Simulation summary

| Formula | Space group | Method | DOS at E_F with SOC [per eV per atom] |
|---|---|---|---|
| EuPu2H8 | #71 | r²SCAN | 0.43 |